Calculated properties

[rev-vdW-DF2//r2SCAN+rVV10] amorphous SiO₂ with a surface OH concentration of 4.1 per nm², reaction O-H* + SiH3(NMe2) → O-SiH3* + HNMe2 (first ligand exchange), in-plane supercell area 1.45 nm² (remark: r2SCAN+rVV10 missed its lab check on barriers; a lower path may exist; one patch of a glass that a learned potential made): Ea (relative to the adsorbed state) = 0.15 eV, energy of the transition state above the separated reactants = -0.68 eV, reverse reaction barrier relative to the adsorbed product state = 0.46 eV, overall reaction barrier, maximum energy rise from any state to a subsequent state, including product desorption = 0.60 eV
[r2SCAN+rVV10] chlorine-passivated silicon (110) surface, reaction SiH3(g) + Cl* → SiH3Cl(g) (abstraction by a radical) at a surface Si atom, in-plane supercell area 1.25 nm² (remark: this method missed its lab check on barriers; a barrierless path may exist; includes the strain of a crowded layer): Ea (relative to the adsorbed state) = 0.07 eV, energy of the transition state above the separated reactants = -0.09 eV, reverse reaction barrier relative to the adsorbed product state = 1.24 eV, overall reaction barrier, maximum energy rise from any state to a subsequent state, including product desorption = 0.30 eV